DFT results

Compound & Space group & Case & Theory & Remark & Result \\
\hline
monoclinic zirconium dioxide & - & (Si_Zr–O_i) defect complex, charge +1, spin 1/2, about C1 symmetry, nucleus: O with 4 Zr at 2.13 to 2.27 Å, 3.62 Å from the atom with the most spin & r2SCAN on HSE06 geometries & - & ¹⁷O quadrupole coupling constant -0.81 MHz; atomic spin population (Voronoi partitioning) 0.021 electrons \\
hexagonal La2O3 & P-3m1 & F on O's site next to a vacancy of La, charge -3, spin 1/2, on the O site with 4 La at a mean 2.39 Å, about Cs symmetry, nucleus: La with 7 O at 2.32 to 2.72 Å, 6.75 Å from the atom with the most spin & HSE06 & hardly checked against measurements for such a metal; the orbital term is left out, and may be large; the isotropic part lacks core polarization & ¹³⁹La A-tensor principal component (smallest in magnitude) 16.2 MHz; lanthanum-139 principal hyperfine constant A_2 (second largest in magnitude) 17.0 MHz; largest-magnitude principal value of the HFC tensor A(¹³⁹La) 17.3 MHz \\
Pca2_1 Hf0.5Zr0.5O2 (001) slab in vacuum (6 cation layers) & - & polar axis c, Hf and Zr in alternate planes, 1×2 cell, with 2 × (OH⁻ added on the positive face and H⁺ added on the negative face), doped with 1 Ce for Hf per 53 Å² cell, dopants in the outermost cation layer at the polarization's negative face & r2SCAN+rVV10 & not checked against measurements; sensitive to the arrangement of H & change in E_vac(positive polar face) − E_vac(negative polar face) due to doping -0.53 eV \\
atomic N adsorbed on fluorinated anatase TiO2(001), with 4.7 terminal F per nm² & - & surface coverage 0.78 /nm² & HSE06-D3//r2SCAN+rVV10 & not checked against measurements; the real surface's reconstruction is left out; a bond of the surface opens & E_ads (negative for stable adsorption) -1.75 eV; ΔE_ads relative to ½ N2(g) 3.16 eV \\
La-doped InGaZnO4 (R3m, 11.1% of In sites substituted, 1.4×10²¹ cm⁻³) & - & crystalline, separate Ga and Zn layers, periodic dopants (q = 0), undoped r2SCAN cell, w/o SOC & TASK on r2SCAN geometries & not checked against measurements & doping-induced valence band edge shift (aligned at the host cores) 0.010 eV; unfolded weight at the valence band edge E_v 98 %; La contribution to the valence band maximum 0.1 %; shift of the conduction band minimum on doping, referenced to the host atomic cores 0.164 eV; spectral weight retained by the conduction band edge 93 %; La character at the bottom of the conduction band 0.4 % \\
CH3CNCH3 adsorbed on Al-terminated Ni2Al3(10-11) & - & - & rev-vdW-DF2 & - & minimum bond length from adsorbed-species carbon to surface aluminum 2.02 Å; minimum bond length from adsorbed-species nitrogen to surface aluminum 1.95 Å; C–C bond distance in the adsorbate 1.53 Å; longest carbon-nitrogen bond length in the adsorbate 1.51 Å \\
CH2OH on Ru(0001) with 5.9 preadsorbed C2H5 per nm² & - & 1.02 nm² surface supercell & RPBE//rev-vdW-DF2 & the same calculation in rev-vdW-DF2 missed its lab check on clean surfaces & E_form (ref. CH4(g), H2O(g), H2(g)) 2.79 eV; adsorption energy difference from the bare surface (positive if weaker) 1.08 eV \\
reaction Al(acac)I* → AlI* + acac* on Al/Cu-terminated η2-CuAl(001) (axes b < c < a) & - & acac: acetylacetonate & optB88-vdW//rev-vdW-DF2 & the same calculation in rev-vdW-DF2 missed its lab check & forward barrier E_a,fwd, referenced to the adsorbed reactant 1.64 eV \\
amorphous multicomponent oxide with In, Ga and Zn cations in a mole ratio of 10:1:1 & - & O atom (neighbours In at 2.05 Å (which has 5 O), In at 2.07 Å (6 O), In at 2.13 Å (6 O); 3.35 Å from the defect) at an O vacancy holding one H (charge +1; as H on metal; the missing O was bonded to 2 In and 1 Ga; nearest metals Ga at 2.0 Å, In at 2.3 Å, In at 2.7 Å, Zn at 3.7 Å and Ga at 3.8 Å) & HSE06 ΔSCF on r2SCAN geometries & not checked against measurements; a learned potential made the glass; without the cell's charged background, about 0.2 eV higher per unit of positive charge & O 1s chemical shift in binding energy, referenced to the average of all O sites in the defect-free film -0.11 eV \\
Mg at the Σ7(321)[-111] symmetric tilt GB in fcc Rh & - & number of solute atoms per unit GB area = 1.23 nm⁻² & PBEsol & the same calculation in r2SCAN missed its lab check & solute segregation energy from its most stable site in bulk Rh to the most favourable segregation site (negative for exothermic segregation) -0.21 eV \\
a 3-atom Ru cluster on Si(100)-(2×1), with one H on each dimer atom & - & lowest form found, including any reaction with the surface & r2SCAN+rVV10 & this method missed its lab check; an atom lies within the surface; the lowest form lies wholly beneath the top layer; it reacts with the surface, and a lower structure may well be missing & cluster binding energy per atom vs. separated adatoms on the surface (positive = bound) 0.40 eV; energy per atom above the bulk-metal reference 1.27 eV \\
amorphous multicomponent oxide with In, Ga and Zn cations in a mole ratio of 1:4:1 & - & O atom (bonded to 3 Ga at 1.87 to 1.99 Å), quenched sample no. 3, free of defects & r2SCAN with semicore states & such values missed their lab check; a learned potential made the glass & ¹⁷O quadrupolar coupling constant C_Q 6.16 MHz \\
gallium zinc oxide (amorphous, 1 Ga per 5 Zn) & - & Zn atom (bonded to 4 O at 1.94 to 2.15 Å), quenched sample no. 3, free of defects & r2SCAN with semicore states & such values missed their lab check; a learned potential made the glass & ⁶⁷Zn NQCC (C_Q) 16.9 MHz \\
amorphous La2Si2O7 & - & reaction Si-O + HF → Si-F + H-O of one molecule with one Si-O bond, at one 1.61 Å bond picked for a low transition state, with the attacked Si bonded to 4 O, and the leaving O to 1 Si and 2 La at angles of 121° and 125° to the bond & PBE0-D3(BJ) on r2SCAN+rVV10 geometries & a learned potential made the glass; the attacked bond doesn't fully break & calculated E_LUMO − E_HOMO at Γ for the TS cell 7.04 eV; calculated HOMO–LUMO gap of the product cell at Γ 7.05 eV \\
α-cristobalite SiO2(101) with a single-silanol density of 4.9 nm⁻² & - & band of the Ta-O stretch of OH bonded to Hf and Ta (one mode per cell) at the reacting site after the step Ta-O-H* + HfCl4 → Ta-O-HfCl3* + HCl (earlier: TaCl5 binds at O-H and loses Cl as HCl, then H2O replaces the grafted group's Cl with OH, releasing HCl (four times)), 1.6 nm² supercell & rev-vdW-DF2 & the product may have lower forms & ⟨d⟩ of the stretching bonds 2.095 Å \\
indium zinc oxide (amorphous, 1 In per 1 Zn) & - & O atom (bonded to 3 In and 1 Zn; 3.26 Å from the defect) at an O vacancy holding one H (charge -1; as H on metal; the missing O was bonded to 1 In and 2 Zn; nearest metals Zn at 1.8 Å, In at 2.4 Å, Zn at 2.4 Å, In at 3.4 Å and Zn at 3.7 Å) & HSE06 on r2SCAN geometries & such values missed their lab check; a learned potential made the glass; it may ionize in a larger cell; metals trap two of the electrons, and in HSE06 such forms are almost never as stable as charge +1; the sign means little, as η is near 1 & ¹⁷O quadrupolar coupling constant C_Q 2.79 MHz \\
clean (001)-oriented monoclinic HfO2 surface & - & surface Hf atom (bonded to 6 O, and to F of the adsorbate; 1.1 Å below the adsorbate-free surface's top heavy atom) beside reacted MoF6 (split into F4Mo (on Hf and O) and 2 × F (on Hf)), at a coverage of 0.95/nm² & r2SCAN ΔSCF on r2SCAN+rVV10 geometries & its lab check passed, but had no case like this; the surface is metastable, as it has a lower form; its calibration, in a metal, may not carry over; other products may be lower; less sure for a transition metal in a compound & Hf 4f7/2 core ionization energy (relative to the vacuum level of the surface with no adsorbate, calibrated using one experimental peak) 22.10 eV \\
amorphous Ga-Zn oxide (Ga:Zn = 1:2) & - & Zn atom (bonded to 4 O; 3.65 Å from the defect) at interstitial H (charge -1; as a hydroxyl; nearest metals Zn at 2.4 Å, Zn at 2.4 Å, Zn at 2.7 Å, Zn at 2.9 Å and Ga at 3.3 Å) & LAK on r2SCAN geometries & such values missed their lab check; a learned potential made the glass; metals trap two of the electrons, and in HSE06 such forms are almost never as stable as charge +1; includes a lasting rearrangement of the glass & ⁶⁷Zn NQCC (C_Q) -8.7 MHz \\
indium gallium oxide (amorphous, 2 In per 1 Ga) & - & O atom (bonded to 4 In; to 3 In and 1 Ga without the defect; 3.67 Å from the defect) at an O vacancy (charge +2; the missing O was bonded to 2 In and 1 Ga; nearest metals In at 2.0 Å, In at 2.1 Å, Ga at 2.4 Å, In at 2.9 Å and Ga at 3.4 Å) & r2SCAN & such values missed their lab check; a learned potential made the glass; includes a lasting rearrangement of the glass & ¹⁷O quadrupolar coupling constant C_Q -3.11 MHz; asymmetry parameter of the nuclear quadrupole interaction 0.71 \\
IGZO (InGaZnO4) & - & lattice O atom given an initial recoil energy, layered Ga/Zn-ordered phase, axes b < a < c, first shell 1 Ga and 3 In, N = 182, 0 K, initial velocity along [-0.93 1 -0.13], 51° from the nearest neighbour bond, O atom 3.3 Å along the track at 0.7 Å impact parameter & r2SCAN molecular dynamics & - & peak kinetic energy of the most energetic secondary recoil for a primary recoil of 11.9 eV 0.7 eV; peak kinetic energy of the most energetic secondary recoil for a primary recoil of 14.3 eV 0.8 eV; peak kinetic energy of the most energetic secondary recoil for a primary recoil of 17.2 eV 2.6 eV; peak kinetic energy of the most energetic secondary recoil for a primary recoil of 18.8 eV 2.7 eV \\
inverse spinel zinc orthostannate & P4_122 & Co_i, chemical potentials referenced to the elemental phases & rev-vdW-DF2 with HSE06 band edges & a lower state may be missing; the guest may have taken a host atom's site; not checked against measurements & formation energy with the Fermi level at midgap 0.01 eV; equilibrium charge state for a mid-gap Fermi level 3 e \\
amorphous multicomponent oxide with In, Ga and Zn cations in a mole ratio of 1:3:2 & - & O atom (bonded to 1 In, 1 Ga and 1 Zn; 2.84 Å from the defect) at an O vacancy (charge 0; the missing O was bonded to 2 In, 1 Ga and 1 Zn; nearest metals In at 1.8 Å, Zn at 1.9 Å, In at 2.3 Å, Zn at 3.2 Å and Ga at 3.2 Å) & HSE06 on r2SCAN geometries & such values missed their lab check; a learned potential made the glass; includes a lasting rearrangement of the glass & ¹⁷O quadrupolar coupling constant C_Q 3.96 MHz \\
hydroxylated wurtzite ZnO(0001), with 5.6 bridging OH per nm² & - & ordered monolayer of the aminosilane C16H37NSi (O-H* + R-SiMe2(NMe2) → O-SiMe2R* + HNMe2, R = dodecyl), coverage 2.22 molecules nm⁻², 2 per surface cell & optB88-vdW on rev-vdW-DF2 geometries & this kind of calculation missed its lab check; the polar slab has an unscreened field; such changes were mostly too negative & work function change upon coating (vacuum level shift, no band bending) 0.64 eV \\
hafnium monocarbide (HfC) & Fm-3m & chlorine hopping between interstitial positions, in its equilibrium configuration Cl kicks out a host C atom and occupies its site & r2SCAN + harmonic transition-state theory & not checked against measurements; a lower path may have been missed; most of the impurity would be trapped at vacancies, so a measured diffusivity would be lower & log10 of the diffusion coefficient in m²/s at 100 °C -80.8; log10 of the diffusion coefficient in m²/s at 400 °C -48.3; log10 of the diffusion coefficient in m²/s at 800 °C -33.3; apparent activation energy of the diffusion coefficient at 400 °C 5.39 eV; base-10 logarithm of the Arrhenius prefactor for diffusion in m²/s at 400 °C -7.9 \\